Computed values

[transition-state theory on r2SCAN+rVV10 (no better than guessing on published processes)] uncovered TiN(100) vs. amorphous Si3N4 functionalized with NH2 at 4.3/nm² and NH at 4.3/nm², initial uptake of bis(cyclopentadienyl)ruthenium after the inhibitor aniline (100 Pa; a layer with a one-molecule gap in each cell wherever it stays), precursor at 10 Pa (remark: this method missed its lab check on sticking probabilities; first steps on ideal surfaces, not a film's selectivity; one patch of a glass that a learned potential made; the slab has a lower form; this approach missed its lab check on selectivity; uptake on TiN(100) is rough): decimal log of the ratio of uptake rates on TiN(100) and on Si3N4 at 250 °C = 19.1, decimal log of the ratio of uptake rates on TiN(100) and on Si3N4 at 350 °C = 16.2